First-principles data

Formula & Space group & System & Theory & Remark & Result \\
\hline
C54-titanium disilicide & - & diffusion of Ti-site Al via Ti vacancies, path: the lowest for long-range travel within one plane & PBEsol & not checked against measurements & diffusion barrier 4.10 eV \\
Mo(N(CH3)2)2 adsorbed on Si-terminated hexagonal MoSi2(10-11) & - & - & rev-vdW-DF2 & - & net Bader charge of the adsorbate -0.09 e; work function change upon adsorption at one adsorbate per 1.07 nm² -1.25 eV; ω_max of the adsorbate (harmonic) 3014 cm-1 \\
CoSi2 & Fm-3m & Zr on Si's site & PBEsol & not checked against measurements & E_f − E_f,min for Zr sites, Co-rich limit bounded by zero native defect formation energy 0.00 eV; E_f − E_f,min for Zr sites, Si-rich limit bounded by zero native defect formation energy 0.31 eV; E_f − E_f,min for Zr sites at mid-range chemical potentials 0.10 eV \\
amorphous 2:1:1 indium-gallium-zinc oxide & - & Zn atom (bonded to 5 O; to 4 O without the defect; 3.55 Å from the defect) at an O vacancy holding one H (charge -1; as H on metal; the missing O was bonded to 2 In and 2 Zn; nearest metals Zn at 1.5 Å, In at 2.1 Å, In at 2.2 Å, Zn at 2.4 Å and In at 3.4 Å) & r2SCAN & not checked against measurements; a learned potential made the glass; it may ionize in a larger cell; metals trap two of the electrons, and in HSE06 such forms are almost never as stable as charge +1; without the cell's charged background, about 0.2 eV higher per unit of positive charge; with the core hole its sign may differ & ΔEB(Zn 1s, initial state) with respect to the pristine-film Zn average 0.12 eV; change in the atom's initial-state Zn 1s binding energy on introducing the defect 0.25 eV \\
InGaZnO4 in the amorphous state & - & Zn atom (bonded to 4 O at 1.93 to 2.13 Å), non-defective cell, melt-quench realization 4 & r2SCAN & such values missed their lab check; a learned potential made the glass & ⁶⁷Zn C_Q 23.4 MHz; quadrupole asymmetry parameter η 0.41 \\
an interstitial O2 molecule in amorphous In-Zn oxide (In:Zn = 2:1) & - & at a site beside a void where it rests at charge 0 as a triplet O2 molecule, with O bonded to no metal, and O bonded to In at 2.56 Å & HSE06 & a learned potential made the glass; not checked against measurements, and a related check on crystals missed; one site in one model & effective electron correlation energy (U) -0.29 eV \\
clean (110) facet of Mo & - & reaction Mo(CO)6 → Mo(CO)5* + CO* at a full inhibitor layer of pyrrole (bound by pyrrole → C4H4N* + ½ H2; 4.6 per nm²), A = 1.54 nm², P = 10 Pa & transition-state theory on optB88-vdW//r2SCAN+rVV10 & not checked against measurements; a structure isn't fully relaxed; from a constrained structure, not a true saddle; the final products' energy is unknown; with estimated vibrations & log10 of the net rate per site in s⁻¹ at 150 °C, ignoring competing reactions -41.8; log10 of the net rate per site in s⁻¹ at 250 °C, ignoring competing reactions -34.5; log10 of the net rate per site in s⁻¹ at 350 °C, ignoring competing reactions -29.5 \\
Si(111) with an overlayer of SiO2 & - & Si atom (bonded to 4 Si at 2.34 to 2.37 Å; 1.5 Å into the Si from the interface) in a stack & HSE06 ΔSCF & atoms' shifts narrowly missed their lab check; one small model of the interface; the frozen core made Si's shifts 12% too large in test molecules & Si 2p BE shift (reference: mean Si⁰ peak position inside the Si layer) -0.21 eV \\
amorphous 4:1:1 indium-gallium-zinc oxide & - & O atom (bonded to 3 In and 1 Zn at 2.02 to 2.32 Å), non-defective cell, melt-quench realization 2 & LAK on r2SCAN geometries & such values missed their lab check; a learned potential made the glass; the sign means little, as η is near 1 & ¹⁷O C_Q 2.88 MHz \\
gas-phase dissociative ionization e⁻ + AlMe3(OH2) → AlMe2(OH2)⁺ + CH3 + 2 e⁻ & - & - & PBE0-D3(BJ)//ωB97X-D3(BJ) & not checked against measurements & thermodynamic energy threshold E_thr at 0 K 8.53 eV \\
reaction Ti(N(CH3)2)3(NH2)(Cp)* → Ti(HN(CH3)2)(N(CH3)2)2Cp(NH)* on N/Ti-terminated TiN(100) & - & - & rev-vdW-DF2 & further bonds break past the saddle & N-H bond length in the transition state (breaking bond) 1.20 Å; TS N···H distance (bond formation) 1.38 Å; abs(ν_imag) at the TS, rigid slab 746 cm-1; net charge on the adsorbate at the saddle point (Bader partitioning) -0.57 e; zero-point energy correction to the forward activation energy -0.23 eV \\
uncovered (100) face of copper & - & Si atom (in C3H9Si; bonded to 3 C, and to 2 Cu of the surface) of the adsorbed product of the step SiMe3(NMe2) → SiMe3* + NMe2*, adsorption density 0.99 nm⁻² & r2SCAN ΔSCF on r2SCAN+rVV10 geometries & not checked against measurements; the product may have lower forms & core-level Si 2p3/2 binding-energy shift (relative to Si bonded to N and 3 C in gaseous SiMe3(NMe2), after adding the adsorbate-free surface's work function) -1.67 eV; initial-state part of the Si 2p3/2 shift (relative to Si bonded to N and 3 C in gaseous SiMe3(NMe2), after adding the adsorbate-free surface's work function) 1.13 eV; final-state (screening) part of the Si 2p3/2 shift (relative to Si bonded to N and 3 C in gaseous SiMe3(NMe2), after adding the adsorbate-free surface's work function) -2.80 eV \\